Simulation summary

[PBE0-D3(BJ)] gas-phase reaction Al(dmap)I2 → Al(CH3N(CH2)CH3)I2 + CH3CHO, dmap: 1-dimethylamino-2-propoxide: imaginary frequency of the transition state (magnitude) = 167 cm^-1, breaking C–C bond length in the transition state = 2.526 Å, Al-O separation at the saddle point for the dissociating bond = 1.955 Å, Al···C distance in the TS geometry (bond making) = 2.029 Å
[PBE0-D3(BJ)] the gas-phase reaction Mo(CH2CHCH2)4 → Mo(CH2CHCH2)2 + CH2CHCH2CH2CHCH2: imaginary frequency of the transition state (magnitude) = 338 cm^-1, shortest Mo-C distance in the transition state (breaking bond) = 2.421 Å, longest Mo-C distance in the transition state (breaking bond) = 2.465 Å, C···C distance in the TS, forming bond = 1.956 Å
[PBE0-D3(BJ)] gas-phase reaction Rh(CH2CHCH2)3 → Rh(CH2CHCH2) + CH2CHCH2CH2CHCH2: imaginary frequency of the transition state (magnitude) = 329 cm^-1, shortest Rh-C distance in the transition state (breaking bond) = 2.300 Å, longest Rh-C distance in the transition state (breaking bond) = 2.332 Å, C···C distance in the TS, forming bond = 1.951 Å
[PBE0-D3(BJ)] gas-phase reaction SiH2I2 + HF → SiH2FI + HI: imaginary frequency of the transition state (absolute value) = 217 cm^-1, interatomic distance between fluorine and hydrogen in the transition state, for the bond that breaks = 1.015 Å, interatomic distance between silicon and iodine in the transition state, for the bond that breaks = 2.785 Å, TS I-H bond distance (bond being made) = 2.083 Å, TS Si-F bond distance (bond being made) = 1.946 Å
[PBE0-D3(BJ)] gas-phase reaction AsH2Ph → AsH + C6H6: imaginary frequency of the transition state (absolute value) = 293 cm^-1, interatomic distance between arsenic and hydrogen in the transition state, for the bond that breaks = 1.982 Å, interatomic distance between arsenic and carbon in the transition state, for the bond that breaks = 2.287 Å, TS C-H bond distance (bond being made) = 1.127 Å
[PBE0-D3(BJ)] gas-phase reaction AlH(CH3)2 → Al(CH2)(CH3) + H2: imaginary frequency of the transition state (magnitude) = 794 cm^-1, C-H separation at the saddle point for the dissociating bond = 1.769 Å, Al-H separation at the saddle point for the dissociating bond = 1.808 Å, H···H distance in the TS, forming bond = 0.923 Å
[PBE0-D3(BJ)] gas-phase reaction GeCl3(NMe2) → GeHCl3 + MeN=CH2: imaginary frequency of the transition state (absolute value) = 986 cm^-1, interatomic distance between carbon and hydrogen in the transition state, for the bond that breaks = 1.776 Å, interatomic distance between germanium and nitrogen in the transition state, for the bond that breaks = 1.933 Å, TS Ge-H bond distance (bond being made) = 1.737 Å
[PBE0-D3(BJ)] gas-phase reaction AsH2(SH) → AsH + H2S: imaginary frequency of the transition state (absolute value) = 583 cm^-1, interatomic distance between arsenic and hydrogen in the transition state, for the bond that breaks = 2.123 Å, interatomic distance between arsenic and sulfur in the transition state, for the bond that breaks = 2.435 Å, TS S-H bond distance (bond being made) = 1.397 Å
[PBE0-D3(BJ)] gas-phase reaction Si(NMe2)3(NEt2) → Si(NHEt)(NMe2)3 + C2H4: imaginary frequency of the transition state (absolute value) = 667 cm^-1, interatomic distance between carbon and hydrogen in the transition state, for the bond that breaks = 1.787 Å, interatomic distance between nitrogen and carbon in the transition state, for the bond that breaks = 1.565 Å, TS N-H bond distance (bond being made) = 1.116 Å
[PBE0-D3(BJ)] the gas-phase reaction Al(CH2CHCH2)(CH3)2 → Al(CH2CHCH)(CH3) + CH4: imaginary frequency of the transition state (magnitude) = 1400 cm^-1, C-H separation at the saddle point for the dissociating bond = 1.493 Å, Al-C separation at the saddle point for the dissociating bond = 2.153 Å, C···H distance in the TS geometry (bond making) = 1.443 Å
[PBE0-D3(BJ)] gas-phase reaction RuCp(dmpd) + H2 → Ru(dmpd)H + CpH, dmpd: 2,4-dimethylpentadienyl: imaginary frequency of the transition state (absolute value) = 911 cm^-1, breaking H-H bond length in the transition state = 1.356 Å, interatomic distance between ruthenium and carbon in the transition state, for the bond that breaks = 2.432 Å, TS C-H bond distance (bond being made) = 1.603 Å, TS Ru-H bond distance (bond being made) = 1.617 Å
[PBE0-D3(BJ)] the gas-phase reaction ZnMe(NHiPr) → ZnMe(NH2) + propene: imaginary frequency of the transition state (absolute value) = 1029 cm^-1, interatomic distance between carbon and hydrogen in the transition state, for the bond that breaks = 1.721 Å, interatomic distance between nitrogen and carbon in the transition state, for the bond that breaks = 1.553 Å, TS N-H bond distance (bond being made) = 1.146 Å
[PBE0-D3(BJ)] gas-phase reaction Al(tBu)Cl2 → AlHCl2 + Me2C=CH2: imaginary frequency of the transition state (absolute value) = 786 cm^-1, interatomic distance between carbon and hydrogen in the transition state, for the bond that breaks = 1.664 Å, interatomic distance between aluminum and carbon in the transition state, for the bond that breaks = 2.094 Å, TS Al-H bond distance (bond being made) = 1.661 Å
[PBE0-D3(BJ)] gas-phase reaction TeHCl → Te + HCl: imaginary frequency of the transition state (absolute value) = 743 cm^-1, interatomic distance between tellurium and hydrogen in the transition state, for the bond that breaks = 1.926 Å, interatomic distance between tellurium and chlorine in the transition state, for the bond that breaks = 2.648 Å, TS Cl-H bond distance (bond being made) = 1.477 Å
[PBE0-D3(BJ)] the gas-phase reaction Sn(iPr)(NMe2)3 + H2O → Sn(NMe2)3(OH) + C3H8: imaginary frequency of the transition state (absolute value) = 1377 cm^-1, interatomic distance between oxygen and hydrogen in the transition state, for the bond that breaks = 1.251 Å, interatomic distance between tin and carbon in the transition state, for the bond that breaks = 2.507 Å, TS C-H bond distance (bond being made) = 1.370 Å, TS Sn-O bond distance (bond being made) = 2.248 Å
[PBE0-D3(BJ)] gas-phase reaction Ni(dmamp)2 + NH3 → Ni(NH2)(dmamp) + Hdmamp, dmamp: 1-dimethylamino-2-methyl-2-propoxo (remark: a ground state's spin is unsure): imaginary frequency of the transition state (absolute value) = 957 cm^-1, interatomic distance between nitrogen and hydrogen in the transition state, for the bond that breaks = 1.242 Å, interatomic distance between nickel and oxygen in the transition state, for the bond that breaks = 2.409 Å, TS O-H bond distance (bond being made) = 1.247 Å, TS Ni-N bond distance (bond being made) = 2.016 Å
[PBE0-D3(BJ)] gas-phase reaction SiH3Ph → SiH2 + C6H6: imaginary frequency of the transition state (absolute value) = 1028 cm^-1, interatomic distance between silicon and hydrogen in the transition state, for the bond that breaks = 1.556 Å, interatomic distance between silicon and carbon in the transition state, for the bond that breaks = 2.125 Å, TS C-H bond distance (bond being made) = 1.386 Å
[PBE0-D3(BJ)] gas-phase reaction AlH2(NMe2) → AlH + HNMe2: imaginary frequency of the transition state (absolute value) = 1396 cm^-1, interatomic distance between aluminum and hydrogen in the transition state, for the bond that breaks = 1.696 Å, interatomic distance between aluminum and nitrogen in the transition state, for the bond that breaks = 1.917 Å, TS N-H bond distance (bond being made) = 1.489 Å
[PBE0-D3(BJ)] gas-phase reaction TiCp2Me2 + H2 → TiCpHMe2 + CpH: imaginary frequency of the transition state (absolute value) = 749 cm^-1, breaking H-H bond length in the transition state = 1.087 Å, interatomic distance between titanium and carbon in the transition state, for the bond that breaks = 2.517 Å, TS C-H bond distance (bond being made) = 1.355 Å, TS Ti-H bond distance (bond being made) = 1.769 Å
[PBE0-D3(BJ)] the gas-phase reaction CH3CH(CH3)NCHCH3 → CH3CHCH2 + CH3CHNH: imaginary frequency of the transition state (magnitude) = 942 cm^-1, C-H separation at the saddle point for the dissociating bond = 1.794 Å, C-N separation at the saddle point for the dissociating bond = 1.504 Å, N···H distance in the TS geometry (bond making) = 1.119 Å
[PBE0-D3(BJ)] gas-phase reaction W(NEt2)6 → W(NHEt)(NEt2)5 + C2H4: imaginary frequency of the transition state (absolute value) = 1090 cm^-1, interatomic distance between carbon and hydrogen in the transition state, for the bond that breaks = 1.648 Å, interatomic distance between nitrogen and carbon in the transition state, for the bond that breaks = 1.535 Å, TS N-H bond distance (bond being made) = 1.161 Å
[PBE0-D3(BJ)] gas-phase reaction P(iBu)3 → PH(iBu)2 + Me2C=CH2: imaginary frequency of the transition state (absolute value) = 916 cm^-1, interatomic distance between carbon and hydrogen in the transition state, for the bond that breaks = 2.000 Å, interatomic distance between phosphorus and carbon in the transition state, for the bond that breaks = 1.801 Å, TS P-H bond distance (bond being made) = 1.434 Å
[PBE0-D3(BJ)] gas-phase reaction SiMe3(OtBu) → SiMe3(OH) + Me2C=CH2: imaginary frequency of the transition state (absolute value) = 1474 cm^-1, interatomic distance between carbon and hydrogen in the transition state, for the bond that breaks = 1.267 Å, interatomic distance between oxygen and carbon in the transition state, for the bond that breaks = 2.124 Å, TS O-H bond distance (bond being made) = 1.387 Å
[PBE0-D3(BJ)] the gas-phase reaction SiF(CH3)3 → SiF(CH2)(CH3) + CH4: imaginary frequency of the transition state (magnitude) = 1109 cm^-1, C-H separation at the saddle point for the dissociating bond = 1.736 Å, Si-C separation at the saddle point for the dissociating bond = 2.164 Å, C···H distance in the TS geometry (bond making) = 1.306 Å
[PBE0-D3(BJ)] gas-phase reaction Sb(NEt2)3 → Sb(NHEt)(NEt2)2 + C2H4: imaginary frequency of the transition state (absolute value) = 809 cm^-1, interatomic distance between carbon and hydrogen in the transition state, for the bond that breaks = 1.736 Å, interatomic distance between nitrogen and carbon in the transition state, for the bond that breaks = 1.542 Å, TS N-H bond distance (bond being made) = 1.129 Å
[PBE0-D3(BJ)] the gas-phase reaction Se(OMe)2 + H2O → Se(OH)(OMe) + MeOH: imaginary frequency of the transition state (absolute value) = 137 cm^-1, interatomic distance between oxygen and hydrogen in the transition state, for the bond that breaks = 1.608 Å, interatomic distance between selenium and oxygen in the transition state, for the bond that breaks = 2.150 Å, TS O-H bond distance (bond being made) = 1.000 Å, TS Se-O bond distance (bond being made) = 2.006 Å
[PBE0-D3(BJ)] the gas-phase reaction SiH3Cl + HF → SiH2FCl + H2: imaginary frequency of the transition state (absolute value) = 1048 cm^-1, interatomic distance between fluorine and hydrogen in the transition state, for the bond that breaks = 1.228 Å, interatomic distance between silicon and hydrogen in the transition state, for the bond that breaks = 1.673 Å, length of the incipient H-H bond at the saddle point = 0.961 Å, TS Si-F bond distance (bond being made) = 1.912 Å
[PBE0-D3(BJ)] the gas-phase reaction SiF3(NHiPr) → SiHF3 + HN=CMe2: imaginary frequency of the transition state (absolute value) = 574 cm^-1, interatomic distance between carbon and hydrogen in the transition state, for the bond that breaks = 1.895 Å, interatomic distance between silicon and nitrogen in the transition state, for the bond that breaks = 1.836 Å, TS Si-H bond distance (bond being made) = 1.609 Å
[PBE0-D3(BJ)] gas-phase reaction MoHCl3 → MoCl2 + HCl: imaginary frequency of the transition state (absolute value) = 486 cm^-1, interatomic distance between molybdenum and hydrogen in the transition state, for the bond that breaks = 2.433 Å, interatomic distance between molybdenum and chlorine in the transition state, for the bond that breaks = 2.600 Å, TS Cl-H bond distance (bond being made) = 1.312 Å
[PBE0-D3(BJ)] the gas-phase reaction Ge(hmds)2 + H2O → Ge(hmds)(OH) + SiMe3(NHSiMe3), hmds: bis(trimethylsilyl)amido: imaginary frequency of the transition state (absolute value) = 901 cm^-1, interatomic distance between oxygen and hydrogen in the transition state, for the bond that breaks = 1.146 Å, interatomic distance between germanium and nitrogen in the transition state, for the bond that breaks = 2.164 Å, TS N-H bond distance (bond being made) = 1.377 Å, TS Ge-O bond distance (bond being made) = 2.067 Å
[PBE0-D3(BJ)] gas-phase reaction Si(NEtMe)4 + HF → SiF(NEtMe)3 + HNEtMe: imaginary frequency of the transition state (absolute value) = 214 cm^-1, interatomic distance between fluorine and hydrogen in the transition state, for the bond that breaks = 1.431 Å, interatomic distance between silicon and nitrogen in the transition state, for the bond that breaks = 1.908 Å, TS N-H bond distance (bond being made) = 1.072 Å, TS Si-F bond distance (bond being made) = 2.277 Å
[PBE0-D3(BJ)] gas-phase reaction Hf(CH3)2Cp2 → Hf(CH2)Cp2 + CH4: imaginary frequency of the transition state (magnitude) = 1126 cm^-1, C-H separation at the saddle point for the dissociating bond = 1.711 Å, Hf-C separation at the saddle point for the dissociating bond = 2.507 Å, C···H distance in the TS geometry (bond making) = 1.354 Å